First-principles data

Formula, System, Method, Remark, Result
"Si(NH2)2F-NHSiH3 + NH4⁺/HF2⁻ reaction in water (Si–N cleavage, silicon nitride cluster model)", "microsolvated by 3 additional H2O, c(preassociated etchant) = 1 mol/L, associative path", ωB97M-V/C-PCM//B3LYP-D4, "this method missed its lab check; the change with temperature is unreliable; probably overstates the barrier, as another protonated group would leave first; another path, with a much lower barrier, may be taken instead; ωB97M-V's Si-N barriers are far below those from measured etch rates", "log₁₀(k_TST/s⁻¹) per bond (80 °C, [preassociated etchant] = 1 M) 3.6"
aqueous cleavage of the Si-F bond of Si(OH)3-F by water (helped by F⁻), "associative attack at 1 molar etchant, with 3 more water molecules included explicitly", r²SCAN-D4/SMD//B3LYP-D4, this method missed its lab check; the change with temperature is unreliable, decadic logarithm of the Eyring–Polanyi rate per bond in s⁻¹ at 80 °C with etchant at 1 mol dm⁻³ 4.4
aqueous oxidation of the Si-Si bond of SiH3-SiH3 (a cluster model of silicon) by H2O2 with F⁻, "3 extra explicit H2O, preassociated etchant at 1 mol/L, multistep oxidation", ωB97M-V/C-PCM//B3LYP-D4, this method missed its lab check; the change with temperature is unreliable, "log₁₀(k_TST/s⁻¹) per bond (80 °C, [preassociated etchant] = 1 M) -2.7"
aqueous cleavage of the Si-N bond of SiCl(OH)2-NHSiH3 (a cluster model of nitride with leftover Cl) by water, "neat H₂O, associative path, 3 added explicit H₂O", r²SCAN-D4/SMD//B3LYP-D4, this method missed its lab check; the change with temperature is unreliable; ωB97M-V's Si-N barriers are far below those from measured etch rates, log10 of the Eyring rate constant per bond (s⁻¹) in pure water at 80 °C 4.3; log10 of the Eyring rate constant per bond (s⁻¹) in pure water at 160 °C 4.1
Si-N bond-breaking reaction in wet etching of silicon nitride by aqueous F⁻ (cluster model Si(NHSiH3)3-NH2), "associative attack at 1 molar etchant, with 3 more water molecules included explicitly", r²SCAN-D4/SMD//B3LYP-D4, this method missed its lab check; the change with temperature is unreliable; ωB97M-V's Si-N barriers are far below those from measured etch rates, decadic logarithm of the Eyring–Polanyi rate per bond in s⁻¹ at 80 °C with etchant at 1 mol dm⁻³ 3.6
HF attack on a Si(OSiH3)2(OH)-OSiH3 cluster representing SiO2 with Si–O bond rupture in aqueous medium, "associative attack at 1 molar etchant, with 3 more water molecules included explicitly", PBE0-D3(BJ)/SMD//B3LYP-D4, this method missed its lab check; the change with temperature is unreliable, decadic logarithm of the Eyring–Polanyi rate per bond in s⁻¹ at 80 °C with etchant at 1 mol dm⁻³ 1.8
oxidation of the silicon model compound SiH2(SiH3)–H at the Si–H bond with HO2⁻ in water, "3 extra explicit H2O, [etchant] = 1 M, multistep oxidation pathway", ωB97M-V/C-PCM//B3LYP-D4, this method missed its lab check; the change with temperature is unreliable, decadic logarithm of the Eyring–Polanyi rate per bond in s⁻¹ at 80 °C with etchant at 1 mol dm⁻³ 0.1
H3PO4 attack on a Ga(OH)2(H2O)-AsH2 cluster representing GaAs with Ga–As bond rupture in aqueous medium, "1 further explicit water, etchant at 1 mol/L, a path on which the metal first binds the new group", PBE0-D3(BJ)/SMD//B3LYP-D4, "this method missed its lab check; the change with temperature is unreliable; the metal has fewer neighbors than in many solids, so may react far more easily than its film; the metal may hold too few waters; ωB97M-V's barriers on metals are below measured ones", decadic logarithm of the Eyring–Polanyi rate per bond in s⁻¹ at 80 °C with etchant at 1 mol dm⁻³ 4.6; decadic logarithm of the Eyring–Polanyi rate per bond in s⁻¹ at 160 °C with etchant at 1 mol dm⁻³ 6.3
aqueous cleavage of the Si-Si bond of SiH2(OH)-SiH2PH2 (a cluster model of phosphorus-doped silicon) by water, "direct reaction in pure water with 3 more waters included explicitly, no intermediate adduct", LC-ωPBE-D3(BJ)/SMD//B3LYP-D4, this method missed its lab check; the change with temperature is unreliable, log10 of the Eyring rate constant per bond (s⁻¹) in pure water at 80 °C -6.0; log10 of the Eyring rate constant per bond (s⁻¹) in pure water at 160 °C -4.0
neutral Si–N hydrolysis of Si(NH2)2F-NHSiH3 (Si3N4 cluster model) in water, "neat H₂O, associative path, 2 added explicit H₂O", r²SCAN-D4/SMD//B3LYP-D4, this method missed its lab check; the change with temperature is unreliable; ωB97M-V's Si-N barriers are far below those from measured etch rates, log10 of the Eyring rate constant per bond (s⁻¹) in pure water at 80 °C 4.8; log10 of the Eyring rate constant per bond (s⁻¹) in pure water at 160 °C 4.4
Si cluster model SiH2(OH)-SiH2SiH3 undergoing Si-Si oxidation by aqueous peroxyacetic acid, "3 extra explicit H2O, [etchant] = 1 M, multistep oxidation pathway", ωB97M-V/C-PCM//B3LYP-D4, this method missed its lab check; the change with temperature is unreliable, decadic logarithm of the Eyring–Polanyi rate per bond in s⁻¹ at 80 °C with etchant at 1 mol dm⁻³ -2.5
aqueous cleavage of the P-O bond of PO(OH)2-OSi(OH)3 (a cluster model of phosphosilicate glass) by F⁻, "associative attack at 1 molar etchant, with 3 more water molecules included explicitly", r²SCAN-D4/SMD//B3LYP-D4, this method missed its lab check; the change with temperature is unreliable, decadic logarithm of the Eyring–Polanyi rate per bond in s⁻¹ at 80 °C with etchant at 1 mol dm⁻³ -3.4
aqueous cleavage of the Si-O bond of SiH(SiH3)2-OH (a cluster model of silicon) by F⁻, "associative attack at 1 molar etchant, with 3 more water molecules included explicitly", ωB97M-V/C-PCM//B3LYP-D4, this method missed its lab check; the change with temperature is unreliable, decadic logarithm of the Eyring–Polanyi rate per bond in s⁻¹ at 80 °C with etchant at 1 mol dm⁻³ -0.9
the aqueous cleavage of the Ti-N bond of Ti(OH)3-NH2 (a cluster model of the oxidised surface of a nitride of Ti) by H3PO4, "3 further explicit waters, etchant at 1 mol/L, a path on which the metal first binds the new group", ωB97M-V/C-PCM//B3LYP-D4, "this method missed its lab check; the change with temperature is unreliable; the metal has fewer neighbors than in many solids, so may react far more easily than its film; the metal may hold too few waters; ωB97M-V's barriers on metals are below measured ones", decadic logarithm of the Eyring–Polanyi rate per bond in s⁻¹ at 80 °C with etchant at 1 mol dm⁻³ 6.8; decadic logarithm of the Eyring–Polanyi rate per bond in s⁻¹ at 160 °C with etchant at 1 mol dm⁻³ 7.9
aqueous cleavage of the Si-H bond of Si(OSiH3)3-H (a cluster model of silicon's native oxide) by F⁻ with NH4⁺, "microsolvated by 3 additional H2O, c(preassociated etchant) = 1 mol/L, associative path", r²SCAN-D4/SMD//B3LYP-D4, "this method missed its lab check; the change with temperature is unreliable; B3LYP-D4 and ωB97M-V disagree, so the saddle may be misplaced", "log₁₀(k_TST/s⁻¹) per bond (80 °C, [preassociated etchant] = 1 M) 1.9"
the aqueous cleavage of the Ge-H bond of GeH(GeH3)F-H (a cluster model of germanium) by HF, "3 further explicit waters, etchant at 1 mol/L, associative path", LC-ωPBE-D3(BJ)/SMD//B3LYP-D4, this method missed its lab check; the change with temperature is unreliable; ωB97M-V's barriers for Ge and SiGe are far above those from measured etch rates, decadic logarithm of the Eyring–Polanyi rate per bond in s⁻¹ at 80 °C with etchant at 1 mol dm⁻³ -7.8